First-principles data

r²SCAN run on RuNi3La2Ge4 [No. 115] finished: n(Ru 4d) per atom summed over filled states = 7.4, DOS-weighted average of E − E_F over occupied Ru 4d states = -2.41 eV, n(Ge 4s) per atom summed over filled states = 1.4, DOS-weighted average of E − E_F over occupied Ge 4s states = -8.96 eV, n(Ge 4p) per atom summed over filled states = 2.9, DOS-weighted average of E − E_F over occupied Ge 4p states = -3.32 eV
r²SCAN run on Nb2LaRb2O7Cl [No. 123] finished: n(Nb 4d) per atom summed over filled states = 2.5, DOS-weighted average of E − E_VBM over occupied Nb 4d states = -3.84 eV, n(O 2p) per atom summed over filled states = 4.9, DOS-weighted average of E − E_VBM over occupied O 2p states = -2.37 eV, n(Cl 3p) per atom summed over filled states = 5.8, DOS-weighted average of E − E_VBM over occupied Cl 3p states = -0.56 eV